Simulation summary

When LaO6RhTe (P-31c) is calculated with DFT-r2SCAN, the density is 6.26 g/cm3, the energy relative to competing phases is -45 meV/atom and the energy of cohesion is 5.10 eV per atom. When DyGe2Pt2 (I4/mmm) is calculated with r²SCAN, harmonic, the softest optical mode frequency at the Γ point (r2SCAN, negative for an unstable mode) is -45 cm⁻¹, the maximum Γ-point phonon frequency ω_max (r²SCAN, no non-analytic term correction) is 274 cm⁻¹, the lowest phonon frequency at cell-doubling wave vectors from r2SCAN (negative values denote imaginary modes) is -67 cm⁻¹, the phonon ω_min (r2SCAN, negative if imaginary, else 0) is -67 cm⁻¹ and the highest phonon frequency calculated with r2SCAN is 274 cm⁻¹.